## initially bare Si(100), with buckled dimers (p(2×2)), then modified (added Cl: 5.1 per nm²), recoil ejection of SiCl from the surface, kick along the outward normal to the group SiCl as a whole, which has 3 Si-Si bonds to the surface and whose Si lies 1.94 Å below the highest atom, 1.18 nm² cell at 0 K, one trajectory after a recoil of 9.406 eV
r2SCAN molecular dynamics results
potential energy change at 9.77 fs: 0.94 eV
potential energy change at 20.33 fs: 2.75 eV
potential energy change at 34.08 fs: 4.71 eV
potential energy change at 48.19 fs: 5.68 eV
potential energy change at 69.14 fs: 6.35 eV
potential energy change at 91.56 fs: 6.48 eV